| compound | space group | case | functional | result | lab value |
|---|---|---|---|---|---|
| Mn2O6Ti | C2/m, no. 12 | - | r2SCAN+U | calculated density 4.58 g/cm³ | - |
| EuO8P2Si | P-3, no. 147 | - | HSE06 | average volume per atom 11.6 Å³ per atom | - |
| BiMg2O6P | Cmcm, no. 63 | - | HSEsol | computed minimum vertical gap between the valence and conduction bands 5.04 eV; calculated density 5.30 g/cm³ | - |
| Au6GaIn2 | P-62m, no. 189 | - | r2SCAN | E_f -0.09 eV per atom | - |
| CdI2-type CoO2 | - | treated as non-magnetic | r2SCAN | E_f -0.96 eV per atom | - |
| S4Tl3V | I-43m, no. 217 | - | r2SCAN+rVV10 | E_f -0.72 eV per atom | - |
| ClNaO4 | I-42m, no. 121 | - | r2SCAN | E_f -0.65 eV per atom | ClNaO4 (Cmcm): formation enthalpy = -386 kJ/mol (298 K) |
| IrNi2W | I4/mmm, no. 139 | - | r2SCAN | E_f -0.09 eV per atom | - |
| H7Zr6 | R3m, no. 160 | - | LDA | magnetic moment per atom 0.00 μ_B/atom | - |
| B2Mn4PV | I4/mcm, no. 140 | - | r2SCAN | average volume per atom 10.4 Å³ per atom | - |
| Cs2RbCeCl6 | Fm-3m | - | r2SCAN | highest magnetic moment on any atom 0.99 Bohr magnetons; magnetisation μ0M 0.03 T; lowest energy among non-FM spin configurations, referenced to FM 0.0 meV per magnetic atom | - |
| ZrMnIr2 | Pmmm | - | r2SCAN | average volume per atom 16.0 Å³ per atom | - |
| MnO3Tc | R3c, no. 161 | - | r2SCAN+U+rVV10 | magnetic moment per atom 0.00 μ_B/atom | - |
| BaSrHf2O6 | Imm2 | - | r2SCAN+rVV10 | calculated density 8.02 g/cm³; formation energy ΔEcp relative to the most competing phases 14 meV/atom; energy of cohesion 7.17 eV per atom | - |
| Sr2FeO3 | Immm | - | r2SCAN+U | magnetic moment per atom 0.00 μ_B/atom | - |
| Cs2AgHgF6 | I4/mmm | - | r2SCAN+rVV10 | calculated density 6.21 g/cm³; formation energy ΔEcp relative to the most competing phases 5 meV/atom; energy of cohesion 3.26 eV per atom | - |